First-principles data

Formula  Space group  Case  Theory  Remark  Result
anatase-phase TiO2 with 1 Ti replaced by W and 2 O replaced by N in a cell of 16 formula units  -  lowest in energy of the arrangements tried, cell shape and volume relaxed  LDA  the same calculation in r2SCAN+rVV10 missed its lab check; these methods wrongly put other TiO2 phases below rutile  energy difference ΔE relative to the rutile structure -32.5 meV per formula unit
InGaZnO4  P2/m, No. 10  W_In–F_i, ordered-cation cell, In site, coordination number 6 (O), d_avg = 2.19 Å, M = 0 μB (q = +2), M = 1 μB (q = +1), metastable at q = +1  HISS  this method missed its lab check  E(+1/+2) - E_VBM 2.74 eV; E_CBM - E(+1/+2) 1.31 eV
bare NiO(100) surface  -  etch step SF6(g) → 2 F (each on 1 Ni) + SF4 (on 1 Ni), where the SF4 is held only through its F, with no bond from its S to the surface (SF6 breaking its S-F bond), periodic surface cell, 1.38 nm² in area  rev-vdW-DF2//r2SCAN+rVV10  not checked against measurements; no Hubbard U  reactant adsorption energy before reaction (negative means binding) -0.21 eV; reaction energy relative to the separated reactants -2.24 eV
amorphous In-Ga-Zn oxide (In:Ga:Zn = 2:3:1)  -  O atom (bonded to 1 In and 2 Ga; 1.95 Å from the defect) at interstitial H (charge +1; as a hydroxyl; nearest metals Ga at 2.5 Å, In at 2.6 Å, Ga at 2.7 Å, In at 2.9 Å and Ga at 2.9 Å)  r²SCAN  such values missed their lab check; a learned potential made the glass  ¹⁷O QCC (C_Q) -4.96 MHz; η (EFG) 0.87
elementary step Si2H6* → 2 SiH3* on a CoSi(100) slab exposing both Co and Si and precovered with 4.3 PF3/nm²  -  slab area 1.17 × 10⁻¹⁴ cm² per cell  harmonic transition-state theory on rev-vdW-DF2  this method missed its lab check on clean surfaces' barriers; the barrier may be too high, as the path starts above the reactants' lowest state; a lower path, on which other bonds change too, may exist  log10 of the forward rate coefficient in s⁻¹ at 200 °C -7.5; log10 of the forward rate coefficient in s⁻¹ at 300 °C -4.2; log10 of the forward rate coefficient in s⁻¹ at 400 °C -1.9; log₁₀(k_−1/s⁻¹), reverse step, per site with θ = 1 for each reacting adsorbate, T = 300 °C -9.9; log10 of the unblocked reaction probability per gas-surface encounter at 300 °C (no blocking by the layer) -11.5
AlN  P6_3mc, No. 186  substitutional Sn on the Al site at a pure-screw threading dislocation (b = c), Burgers vector b = [0001], ξ ∥ [0001], most stable core structure found, defect spacing of 10.0 Å along the dislocation line  HSE06 on r2SCAN geometries  the same calculation in r2SCAN missed its lab check in Si  binding energy to the dislocation in charge state +1 (positive = attractive) 1.49 eV; binding energy to the dislocation in charge state -1 (positive = attractive) 4.59 eV
amorphous Ga-Zn-O with Ga:Zn = 2:1  -  Ga atom (bonded to 5 O at 1.91 to 2.02 Å), pristine structure from quench run 6  HSE06 on r2SCAN geometries  such values missed their lab check; a learned potential made the glass  NQCC C_Q for Ga-71 25.9 MHz
1T-ZrSe2 (monolayer, free-standing), defect: Pt adatom  -  -  HSE06  depends on the cell's size; such values missed their lab check  E(0/+2) - E_VBM -0.12 eV; E_CBM - E(0/+2) 1.32 eV; defect level ε(+2/0) with respect to the vacuum level -6.29 eV; E(−2/−1) - E_VBM 1.52 eV; E_CBM - E(−2/−1) -0.31 eV; defect level ε(-1/-2) with respect to the vacuum level -4.66 eV
interfacial Pb in the Cu(111)/N-TiN(111) coincidence interface (N-terminated TiN)  -  0.66 nm² of interface per solute atom, surface cell ratio 4:3, relative rotation 30°, residual TiN strain -2.4% / -2.4%  PBEsol  the same calculation in r2SCAN missed its lab check; an idealized interface, with no sites tried inside the TiN  solute-induced change in the work of separation per solute atom in the Rice-Wang model, solute on the Cu side after fracture (negative = embrittling) -2.32 eV
the reactant complex of the gas-phase ligand exchange Ir(EtCp)(cod) + AlCl3 → Ir(cod)Cl + Al(EtCp)Cl2  -  singlet; cod: 1,5-cyclooctadiene  r2SCAN-D4//ωB97X-D3(BJ)  not checked against measurements  H_rel (298 K, separated reactants as zero) -68.7 kJ mol⁻¹
wurtzite ZnO with Ga on 8.33% of the cation sites and compensating vacancies on 4.17% of the cation sites  -  stress-free, one quasi-random Zn42Ga4O48 cell, uniform polarization reversal through the layered hexagonal structure  LDA  -  spontaneous polarization P_s (half the switched charge along c) 87.1 μC/cm2
aqueous-phase reaction SiF3-Si(SiH3)(GeH3)2 + F⁻ (Si–Si cleavage, SiGe cluster model)  -  associative pathway, 3 additional explicit waters, etchant concentration 1 mol/L  ωB97M-V/SMD//B3LYP-D4  this method missed its lab check; no saddle was found, so a constrained structure stands in for it  activation free energy from the separated reactants to the first transition state (Si–F bond formation) at 25 °C 27.8 kJ mol⁻¹
NH2/NH-terminated β-Si3N4(10-10) (4.5 NH2 nm⁻², 4.5 NH nm⁻²)  -  band of the Si-N stretch of NH2 bonded to Si (mixed with the motion of the slab's own bonds; one mode per cell) at the reacting site after the step N-H* + SiMe3(NMe2) → N-SiMe3* + HNMe2, computational cell 1.3 nm² in area  rev-vdW-DF2  the product may have lower forms  mean length of the bonds involved in the stretch 1.739 Å
tetragonal SrTiO3  -  point defect Os_Ti, charge -1, spin 1/2, about C4h symmetry, nucleus: O with 2 Ti at 1.93 to 1.99 Å and 2 Sr at 2.68 to 2.69 Å, 4.46 Å from the atom with the most spin, mean of 4 alike  PBEsol on HSE06 geometries  some of the distortion may be the host's own  Fermi contact hyperfine coupling a_iso of ¹⁷O -0.26 MHz; anisotropic ¹⁷O hyperfine coupling constant b (A∥ = a + 2b) -0.89 MHz; ¹⁷O quadrupolar coupling constant C_Q -0.48 MHz; Voronoi spin population of the atom 0.006 electrons
W substituting for Ga near the a-Al2O3/a-InGa3Zn2O8 interface  -  6.4 Å from interface 1 on the amorphous InGa3Zn2O8 side  HSE06  one site in one model; shallow levels aren't counted; includes a wider rearrangement of the stack  preferred charge state for a Fermi level at the valence band top of amorphous InGa3Zn2O8 3 e; thermodynamically stable charge state for E_F at the a-InGa3Zn2O8 CBM 2 e
wurtzite ZnO  P63mc  Li on Zn's site next to N on O's site, charge -1, spin 1/2, about C3v symmetry, nucleus: Zn with 4 O at 1.97 to 2.00 Å, 2.99 Å from the atom with the most spin  PBEsol on HSE06 geometries  -  C_Q(⁶⁷Zn) 5.33 MHz; Voronoi spin population of the atom 0.003 electrons
surface reaction HCHO_ads → CH2_ads + O_ads on Mo(110) with 2.9 × 10¹⁴ cm⁻² of preadsorbed (CH3)3CN  -  slab area 1.75 × 10⁻¹⁴ cm² per cell  harmonic transition-state theory on r2SCAN+rVV10//rev-vdW-DF2  the same calculation in rev-vdW-DF2 missed its lab check on clean surfaces' barriers  log10 of the forward rate coefficient in s⁻¹ at 200 °C 8.6; log10 of the forward rate coefficient in s⁻¹ at 300 °C 9.5; log10 of the forward rate coefficient in s⁻¹ at 400 °C 10.0; log₁₀(k_−1/s⁻¹), reverse step, per site with θ = 1 for each reacting adsorbate, T = 300 °C -8.0
shorted metal-ferroelectric-metal structure of Pca2_1 Hf0.5Zr0.5O2(001) with Ti-terminated TiN(111) as top and bottom electrodes  -  8 cation planes, ordered alloy model, TiN in the rock-salt structure strained to fit the film, abrupt interfaces with a single polar domain, P counted from cubic fluorite, top-interface first electrode plane with its metal swapped for Mo, polarized away from the top interface  r2SCAN+rVV10  not checked against measurements; the film became distorted at an interface; the reference film became distorted at an interface  shift of the top interface's electron barrier from the unmodified interface's 0.44 eV
reaction Al(Me-amd)(C2H5)2* → Al(Me-amd)(C2H5)* + C2H5* on Al-terminated RuAl(100)  -  Me-amd: N,N'-dimethylacetamidinate  harmonic transition-state theory on rev-vdW-DF2  this method missed its lab check on barriers  log10 of the reactive sticking probability at 300 °C 0.0
a-InGaZnO (In:Ga:Zn = 1:3:6)  -  In atom (bonded to 5 O; 3.08 Å from the defect) at interstitial H (charge -1; as H on metal; nearest metals Zn at 1.7 Å, Ga at 1.9 Å, Ga at 2.8 Å, In at 2.8 Å and Zn at 2.9 Å)  LAK on r2SCAN geometries  such values missed their lab check, which had only other elements; a learned potential made the glass; usually not the lowest form at this charge  nuclear quadrupole interaction constant C_Q(¹¹⁵In) 108 MHz
hydroxylated monoclinic (-111) HfO2 with surface densities of 2.3 × 10¹⁴ cm⁻² terminal OH, 2.3 × 10¹⁴ cm⁻² bridging OH and 2.3 × 10¹⁴ cm⁻² H2O  -  C atom (bonded to O and 2 C, and to O of the surface) of intact adsorbed hexafluoroacetylacetone (enol), at a coverage of 0.76/nm²  r2SCAN ΔSCF on r2SCAN+rVV10 geometries  its lab check passed, but had no case like this; at best metastable, as a reacted form is lower; a bond of the surface opens  BE(C 1s) relative to E_vac of the surface prior to adsorption (single-line experimental calibration) 293.42 eV
a regular Si-O bond near the interface of amorphous Y2O3 on amorphous SiO2  -  0.7 Å into the amorphous SiO2 from interface 1, total charge 0, reaction: Si-O + H2 → Si-H + H-O  r²SCAN  one path at one site in one model; may include a change elsewhere in the stack; not checked against measurements  forward barrier height 1.32 eV; reverse barrier 1.40 eV; E_FS − E_IS -0.08 eV
a free-standing (011) film of 8 cation layers cut from monoclinic (P21/c) Hf0.5Zr0.5O2  -  Hf and Zr in alternate planes, with 3 HF taken up on each face per 38 Å² cell  r2SCAN+rVV10  not checked against measurements; sensitive to the arrangement of H  avg. cation Bader charge, cation layer no. 1 from higher-vacuum-level surface 2.72 e; avg. cation Bader charge, cation layer no. 2 from higher-vacuum-level surface 2.67 e; avg. cation Bader charge, cation layer no. 3 from higher-vacuum-level surface 2.66 e; avg. cation Bader charge, cation layer no. 4 from higher-vacuum-level surface 2.66 e; avg. cation Bader charge, cation layer no. 5 from higher-vacuum-level surface 2.66 e; avg. cation Bader charge, cation layer no. 6 from higher-vacuum-level surface 2.66 e
the reaction RhCl(PF3)2* → RhCl(PF3)* + PF3* on Rh(211) precovered with 5.6 Al per nm²  -  1.78 nm² cell  r2SCAN+rVV10//rev-vdW-DF2  the same calculation in rev-vdW-DF2 missed its lab check on clean surfaces' barriers; the slab's lower magnetic state isn't used  transition-state energy relative to the gas-phase reactant -3.80 eV
zinc-blende GaAs  F-43m  N on As's site next to a vacancy of As, net spin 1 μB at charge 0 and 0 μB at charge -1, in a metastable form at charge 0  r²SCAN  one charge is never the lowest (negative U); one vibration describes it poorly; from an extrapolated curve; such values missed their lab check  Huang–Rhys factor in charge state 0, starting from the geometry of charge state -1 49
amorphous SiBCN with 8 at.% H (Si28B24N54C8H10 model)  -  reaction B-C + HBr → B-Br + H-C of one molecule with one B-C bond, at one 1.61 Å bond picked for a low transition state and for a low product, with the attacked B bonded to 2 N and 1 C, and the leaving C to 4 B at angles of 109°, 111° and 118° to the bond  r2SCAN on r2SCAN+rVV10 geometries  the same calculation in r2SCAN+rVV10 missed its lab check on reaction energies; the glass is a bond-switching model; this glass's gap and easiest reactions may be those of defects  ΔE_rxn (vs. free molecule + empty glass, negative = favourable) -1.07 eV
hydroxylated (101) face of α-cristobalite SiO2 with 4.9 OH nm⁻² present as single silanols  -  band of the Si-O stretch of OH bonded to Si (mixed with the motion of the slab's own bonds; bend of OH bonded to Si; the lower in wavenumber of 2 such; one mode per cell) at the reacting site after the step O-HfI3* + H2S → O-HfI2(SH)* + HI (earlier: HfI4 binds at O-H and loses I as HI), computational cell 1.6 nm² in area  r2SCAN+rVV10  the product may have lower forms  mean length of the bonds involved in the stretch 1.614 Å; Cartesian force constant of the bonded pair projected onto the bond axis 28.2 eV/Å²; portion of the band attributable to the stated motion 66 %
Al(CH3)3* → Al(CH3)2* + CH3* on Ti-precovered, Al-terminated Al3Ti(110) (17.9 Ti/nm²)  -  slab area 1.4 × 10⁻¹⁴ cm² per cell  harmonic transition-state theory on optB88-vdW//rev-vdW-DF2  the same calculation in rev-vdW-DF2 missed its lab check on clean surfaces' barriers; the surface itself rearranges; the program warned about an electronic state; the layer rearranges into a lower form than its reference; no saddle was found on the path  log₁₀(k_−1/s⁻¹), reverse step, per site with θ = 1 for each reacting adsorbate, T = 300 °C 2.7
(111)-oriented bixbyite Y2O3 with a clean surface  -  ligand transfer O* + NbCl5 → O-NbCl4* + Cl*, which hands Cl to a top Y atom (originally bonded to 5 O), periodic surface cell, 1.94 nm² in area  r2SCAN+rVV10  not checked against measurements; a higher saddle may lie on the way; the ligand ends on another atom  activation energy from the adsorbed state 1.63 eV; energy of the TS referenced to the separated reactants -2.47 eV; reverse barrier 1.85 eV
bare β-Ga2O3(010)  -  C atom (in C4F5; bonded to F and 2 C, and to Ga of the surface) of reacted hexafluorobutadiene (split into F (on Ga) and C4F5 (on Ga and O)), coverage 0.73 per nm²  HSE06 ΔSCF on r2SCAN+rVV10 geometries  not checked against measurements; the surface is metastable, as it has a lower form; other products may be lower  carbon 1s core-level binding-energy shift relative to carbon bonded to 2 carbon and F in gaseous C4F6 -1.66 eV
hexagonal wurtzite Zn0.67Mg0.33O with 4.17% anion-site S doping  -  σ = 0, Zn32Mg16O46S2 SQS (one configuration), lowest path found for P reversal of 48 f.u., no constraint on the path  HSE06 on r2SCAN+rVV10 geometries  not checked against measurements  ferroelectric switching energy barrier 50.7 meV per formula unit
bulk InSb (F-43m) in which 3.12% of the antimony sites are occupied by silicon (impurity density 4.5×10²⁰ cm⁻³)  -  periodically arranged neutral impurities, cell dimensions from r2SCAN+rVV10 for the undoped crystal, no spin-orbit interaction  HSE06 on r2SCAN geometries  this method missed its lab check  increase in the optical gap ΔE_g,opt (undoped host, rigid bands, equal hole density) 0.402 eV; optical m* (undoped host, RBA, same hole density p) 0.370 mₑ; unscreened ħω_p (undoped host, rigid bands, same hole concentration) 1.30 eV